Simulation summary

According to LAK on r²SCAN geometries, a Zn atom (bonded to 4 O at 1.96 to 1.99 Å) in amorphous indium zinc oxide with an atomic In:Zn ratio of 1:2 (melt-quench model no. 6, without defects) (remark: such values missed their lab check; a learned potential made the glass) has a zinc-67 quadrupolar coupling C_Q of -10.4 MHz. According to r²SCAN, a Ga atom (bonded to 5 O; 3.84 Å from the defect) at interstitial H (charge -1; as H on metal; nearest metals In at 1.8 Å, Ga at 2.0 Å, Zn at 2.0 Å, Ga at 2.8 Å and Ga at 3.1 Å) in non-crystalline In–Ga–Zn oxide with [In]:[Ga]:[Zn] = 3:2:1 (remark: such values missed their lab check; a learned potential made the glass; usually not the lowest form at this charge) has a ⁷¹Ga quadrupole coupling C_Q (eQV_zz/h) of 23.2 MHz and an electric-field-gradient (EFG) asymmetry η of 0.70. According to GGA-PBEsol, tin atoms randomly occupying aluminum lattice sites in nickel monoaluminide in Pm3̄m (Al-site fraction 12%, overall site fraction 6.1/100) has a typical spacing from one tin atom to the closest other tin atom of 3.69 Å, a typical shortest Sn–Al distance for each Sn atom of 2.89 Å, a typical shortest Sn–Ni distance for each Sn atom of 2.54 Å, a typical spacing from one aluminum atom to the closest other aluminum atom of 2.83 Å, a typical shortest Al–Ni distance for each Al atom of 2.45 Å and a typical spacing from one nickel atom to the closest other nickel atom of 2.81 Å. At the LC-ωPBE-D3(BJ)/SMD//B3LYP-D4 level, the rupture of the Si–N bond of Si(NHSiH₃)₂(NH₂)-NHSiH₃ (a molecular model of silicon nitride) by the OH⁻ anion together with the N(CH₃)₄⁺ cation in water (associative mechanism, 3 additional explicit waters, preformed etchant complex at 1 mol/L) (remark: this method missed its lab check; in ωB97M-V/SMD it lies below a neighboring minimum, so is no barrier from that side) shows a ΔG‡ for Si-N bond cleavage via TS3 measured from the separated reactants at 25 °C of 42.0 kJ mol⁻¹. According to DD-PBE0 on HSE06 geometries, the Zr_{Al}–Nᵢ complex in wurtzite aluminium nitride (charge -1, spin 1/2, about C1 symmetry, nucleus: Al with 4 N at 1.78 to 1.92 Å, 1.78 Å from the atom with the most spin) (remark: this charge is never the stable one; the isotropic part lacks core polarization) has a ²⁷Al Fermi contact coupling A_iso of -10.9 MHz and a b(²⁷Al) = (A∥ − A_iso)/2 of 1.20 MHz. According to GGA-PBEsol, the band of the Si-H stretch of SiH bonded to three Si (one mode per cell) beside the reacting site before the step SiH2Cl2(g) → SiH2Cl* + Cl* (at two neighbouring top atoms (bare Si and bare Si)) on otherwise H-covered Si(111) (1.2 nm² cell) (remark: not checked against measurements) has an IR intensity per cell from the dynamic dipole normal to the surface of 10 km/mol. According to r²SCAN, a Zn atom (bonded to 4 O; 3.84 Å from the defect) at an O vacancy (charge 0; the missing O was bonded to 1 In, 1 Ga and 2 Zn; nearest metals Ga at 1.6 Å, Zn at 1.7 Å, In at 2.1 Å, Zn at 2.6 Å and Ga at 3.3 Å) in amorphous In-Ga-Zn oxide (In:Ga:Zn = 1:1:4) (remark: not checked against measurements; a learned potential made the glass; with the core hole its sign may differ) has an initial-state ΔBE(Zn 1s) vs. the Zn mean in the defect-free film of 0.03 eV and an initial-state zinc 1s core-electron binding energy minus that of the same atom without the defect of 0.01 eV. At the harmonic transition-state theory on rev-vdW-DF2 level, the reaction Ru(acac)2(CO)₂* → Ru(CH₃C(O)CHC(CH₂)O)(acac)(CO)₂* + H* on Ru(101̄5) predosed with 5.9 Al per nm² (1.69 nm² cell, acac: acetylacetonate) (remark: this method missed its lab check on clean surfaces' barriers; may be too fast, as any rise to the separated fragments isn't counted) shows a log10(kf/s⁻¹) at 200 °C of 7.3, a log10(kf/s⁻¹) at 300 °C of 8.2, a log10(kf/s⁻¹) at 400 °C of 8.8 and a log10 of the reactive sticking probability at 300 °C of 0.0. According to HSE, Ga on Hf's site next to Y on Hf's site in HfZrO4 in Pc (polar orthorhombic phase, Hf and Zr in alternate (001) planes, charge -1, spin 1/2, about C1 symmetry, nucleus: O with 2 Hf at 2.05 to 2.14 Å and 1 Zr at 2.16 Å, 4.98 Å from the atom with the most spin) (remark: a lower, rearranged state exists) has a p-orbital spin population in the atom's PAW sphere of 0.016 electrons. At the DD-r²SCAN level, the Re_{Mg} defect in B1 magnesia (spin-polarized, total moment 3 μB at charge state +2 and 2 μB at charge state +1) (remark: such values missed their lab check) shows an Eem for electron capture at q = +2 (vertical, if radiative) of 2.61 eV, an E_abs for electron photoemission to the conduction band from q = +1 (vertical) of 5.19 eV, a vertical PL energy, valence band hole captured by the defect at q = +1 of 3.43 eV and a vertical absorption energy for exciting a valence band electron to the defect at charge +2 of 6.01 eV. At the rev-vdW-DF2 level, the elementary step CH₃CH₂I* → CH₂CH₂I* + H* on CH₂CHCHCH₂-covered Mo(110) with 1.8 preadsorbed CH₂CHCHCH₂ per nm² (surface cell area 1.12 nm²) (remark: this method missed its lab check on clean surfaces' barriers; the layer has a lower arrangement that the search missed; the clean surface's value is doubtful; the saddle is mainly another motion than the bond's breaking; further bonds break past the saddle) shows a transition-state energy relative to that on the clean surface, both referenced to the gas phase of 0.24 eV. According to r²SCAN with semicore states, an O atom (bonded to 1 Ga and 3 Zn at 1.92 to 2.03 Å) in non-crystalline In–Ga–Zn oxide with [In]:[Ga]:[Zn] = 1:3:6 (melt-quench model no. 8, without defects) (remark: such values missed their lab check; a learned potential made the glass) has a ¹⁷O quadrupolar coupling constant C_Q of 1.97 MHz. According to r²SCAN+rVV10, a single Ta adatom on Mg(0001) has an energy change when the adatom swaps with a surface atom of -2.627 eV. At the r²SCAN+rVV10 level, a shorted capacitor of wurtzite Al0.67Sc0.33N (0001) on Pt(111) and under Ti(0001) (8 cation planes thick, ordered alloy with zigzag chains of the rarer cation, fcc Pt and hcp Ti strained to fit the film, single domain, at the bottom electrode) (remark: this method missed its lab check; an electrode reconstructed; an interface reacted; includes any change in the interface's bonding) shows a ΔΦB for electrons (P away from electrode − P toward electrode) of -0.78 eV and a screening length λ_eff of -0.032 Å. At the r²SCAN+rVV10 level, a polar o-phase (Pca21) Hf₀.₅Zr₀.₅O₂ (001) layer between two grounded Si-terminated CoSi₂ (001) contacts (8 cation planes thick, ordered alloy, fluorite-type CoSi2 strained to fit the film, abrupt single-domain model, polarization counted from cubic fluorite, with 1/2 O added and 1/2 H added for each outermost cation at its top interface, polarized toward the top interface) (remark: not checked against measurements; the electrode is strained by up to 5.1%; an electrode reconstructed) shows an out-of-plane polarization Pz of the film's central structure, evaluated at zero field with cubic fluorite as the reference of 45.1 μC/cm2, an electric displacement field at the center of the film of 42.4 μC/cm2 and an out-of-plane lattice strain in the center of the film relative to bulk under the same in-plane strain of 0.3 %. At the HSE06 ΔSCF on r²SCAN geometries level, the C_{O}–C_{O} complex in baddeleyite (zirconium oxide) (charge 0, on the O site with 4 Zr at 2.15 to 2.27 Å and the O site with 3 Zr at 2.05 to 2.16 Å, atom: Zr with 5 O at 2.03 to 2.45 Å and 2 C at 2.16 to 2.21 Å, 2.2 Å from the defect) (remark: such values missed their lab check, which had only other elements) shows a Zr 3d core-level binding energy shift from the defect-free crystal of -1.63 eV. At the r²SCAN level, the S_{O}–Zr_{Hf} complex in monoclinic hafnium dioxide (q = 0, 3-fold coordinated O site, host O–Hf bond lengths 2.04–2.14 Å) (remark: such values missed their lab check) shows an initial-state O 1s core-level shift ΔEB with respect to the perfect crystal for the atom at 4.6 Å from the defect centre of 0.18 eV and an initial-state O 1s core-level shift ΔEB with respect to the perfect crystal for the atom at 4.9 Å from the defect centre of 0.26 eV. At the r²SCAN level, the Ni_{Al} defect in ordered In₀.₅Al₀.₅P in P4̄m2 (remark: this charge state isn't settled) shows a r_min(Ni–P), charge state q = +1 of 2.23 Å and an off-centre displacement of the Ni atom at charge +1 of 0.01 Å. At the r²SCAN+rVV10 level, the band of the O-H stretch of OH bonded to Hf (the lower in wavenumber of 2 such; one mode per cell) at the reacting site after the step O-HfCl2(OH)* + H2O → O-HfCl(OH)2* + HCl (earlier: HfCl4 binds at O-H and loses Cl as HCl, then H2O replaces the grafted group's Cl with OH, releasing HCl) on low-cristobalite SiO₂(101) (single-silanol coverage: 4.9 nm⁻²) (cell area 1.6 nm²) (remark: such values missed their lab check in r2SCAN+rVV10; the product may have lower forms) shows a harmonic frequency of 3809 cm⁻¹, an anharmonic vibrational frequency in the Morse approximation of 3624 cm⁻¹ and a harmonic wavenumber with deuterium substituted for hydrogen of 2772 cm⁻¹. At the HSE06 ΔSCF on r²SCAN+rVV10 geometries level, a surface Ge atom (bonded to 2 Si and Ge, and to C of the adsorbate; 0.5 Å below the adsorbate-free surface's top heavy atom) beside intact adsorbed hexafluorobutadiene on clean, dimerized Si₀.₅Ge₀.₅(100) with p(2x2) dimer buckling (0.82 nm⁻² coverage) (remark: its lab check passed, but had no case like this; one random arrangement of the alloy; a 3p hole stands in for the 3d one) shows a BE(Ge 3d5/2) relative to E_vac of the surface prior to adsorption (single-line experimental calibration) of 34.32 eV and a Ge 3d5/2 chemical shift referenced to the substrate's own Ge 3d5/2 line of 0.38 eV. According to GGA-PBEsol, an ordered alloy with Ru on 1 of 16 Cu sites in Cu in Fm-3m (neutral Cu15Ru cell of symmetry Im-3m, in tension along [110], other stresses relaxed) has a true tensile stress at 1% strain of 1.48 GPa, a true tensile stress at 2.5% strain of 3.26 GPa, a true tensile stress at 5% strain of 5.12 GPa, a true tensile stress at 6.2% strain of 5.49 GPa, a true tensile stress at 7.1% strain of 5.57 GPa and a true tensile stress at 7.5% strain of 5.55 GPa. According to ωB97X-D3(BJ), the gas-phase silylation Ir(acac)3 + SiH4 → Ir(SiH3)(acac)2 + Hacac (Hacac: acetylacetone (enol), acac: acetylacetonate) has a reaction entropy change ΔS at 298 K and a pressure of 1 bar of 67.0 J/(mol K) and a zero-point energy difference (products minus reactants) of 7.5 kJ mol⁻¹. According to HSE, the F_{O}–V_{La} complex in rhombohedral lanthanum aluminum oxide in R3̄c (global-minimum configuration found for each charge state) (remark: rough, as the host's stress is far from linear; the supercell may bias an open shell's anisotropy; not checked against measurements) has a ΔE^f (q = 0, hydrostatic, ΔV/V0 = -1.5%) of -3 meV, a ΔE^f (q = 0, hydrostatic, ΔV/V0 = +1.5%) of -5 meV, an E_form(ε_biax = +2%) − E_form(ε_biax = 0), (001) plane, q = 0 of -48 meV and a strain-induced shift in formation energy for the lowest-energy defect orientation, uniaxial stress along [100], -1% strain, q = 0 of 13 meV. According to rev-vdW-DF2, a 4-layer stack of WSi2N4 in AbBcBbA BcCaCcB AbBcBbA BcCaCcB stacking (sites lettered from the bottom, anions in capitals) (remark: not checked against measurements; this method probably binds layers somewhat too strongly) has a per-interface interlayer cohesive energy of 23.63 meV/Å². At the level of a mean-field microkinetic model on r²SCAN+rVV10//rev-vdW-DF2 (worse than guessing on published processes), thermal ABC-type ALD of RhAl (A = RhH(PF₃)₄, B = AlI₃, C = H₂) on Al/Rh-terminated RhAl(110) (doses: 10 Pa for 2 s then 100 Pa for 10 s then 100 Pa for 10 s, with 5 s purges) (remark: this model missed its lab check; growth from the precursor alone may be false; no growth of RhAl, with solid AlF3 favoured; that may be false, as this functional puts deposition too far uphill; not yet steady) shows a net Rh GPC at 100 °C of 0.029 atoms/nm². At the HISS level, oxygen vacancy (V_O) in the vicinity of the Si₄O₅N₂/Si(001) interface (z = 0.6 Å into amorphous Si₄O₅N₂, with z = 0 at interface 1) (remark: one site in one model; a metastable level in HSE06; the same calculation in HSE06 missed its lab check) shows a +2/+1 trap level above the silicon valence band edge of 0.06 eV. According to r²SCAN+rVV10//rev-vdW-DF2, the reaction SiH2I2* → SiH2I* + I* on Si-terminated IrSi(011) (axes b < a < c) precovered with 4.4 PF3 per nm² (1.57 nm² cell) (remark: the same calculation in rev-vdW-DF2 missed its lab check on clean surfaces' barriers; an adsorbed state may be short-lived) has an Ea of the reverse step, with the products adsorbed apart as the reference of 1.65 eV. At the PBEsol ΔSCF on r²SCAN+rVV10 geometries level, an O atom (bonded to C and Ti; one of 2 alike) of intact adsorbed Ti(OiPr)4 on bare β-Si3N4(0001) (coverage 0.67 per nm²) (remark: its lab check passed, but had no case like this; the surface is metastable, as it has a lower form) shows a BE(O 1s) relative to E_vac of the surface prior to adsorption (single-line experimental calibration) of 537.18 eV. According to r²SCAN, ZB ZnO containing zirconium dopants on 4.17% of cation sites and compensating cation vacancies at a site fraction of 4.17% (relaxed lattice parameters and positions (zero stress), one Zn₄₄Zr₂O₄₈ SQS, no configurational averaging) (remark: not checked against measurements) has a cell length a of 4.550 Å. At the rev-vdW-DF2 level, a bilayer of α-In2Se3-type In2Te3 (fourfold side down) midway between AbBcA BcCaB and AbBcA CaAbC stacking (sites lettered from the bottom, anions in capitals) (remark: not checked against measurements; rough, as the gap is nearly or fully closed; a layer's own planes slip at some shifts, so it may keep its form only by symmetry; sensitive to the choice of valence shells) shows a total energy minus that of the AbBcA BcCaB stacking of 41.07 meV per unit cell and an interlayer distance between facing atomic planes of 3.292 Å. At the r²SCAN+rVV10 level, the band of the symmetric C-H stretch of CH3 bonded to N (2 modes per cell) at the reacting site before the step SiMe3* → SiMe2* + Me* (earlier: SiMe3(NMe2) dissociates at its bond to NMe2) on pristine Al(111) slab (cell area 1.1 nm²) shows a mean bond length ⟨r⟩ of the stretching bonds of 1.097 Å and an interatomic force constant along the bond axis, from the Cartesian Hessian of 28.5 eV/Å². At the HSE06 ΔSCF on r²SCAN geometries level, an In atom (with a share of the trapped electrons; neighbours O at 2.14, 2.23, 2.23 and 2.54 Å; nearest metal Ga at 2.80 Å; 1.75 Å from the defect) at an O vacancy with one H 2.1 Å away (charge -1; as H on metal; the missing O was bonded to 2 In and 1 Ga; the metals nearest to the vacant site are Ga at 1.5 Å, In at 1.7 Å, In at 2.3 Å, Ga at 3.8 Å and In at 3.9 Å) in amorphous In-Ga-Zn oxide (In:Ga:Zn = 2:1:1) (remark: not checked against measurements; a learned potential made the glass; metals trap two of the electrons, and in HSE06 such forms are almost never as stable as charge +1; without the cell's charged background, about 0.2 eV higher per unit of positive charge) shows an In 3d core-level binding energy shift relative to the In average in the defect-free film of -0.23 eV.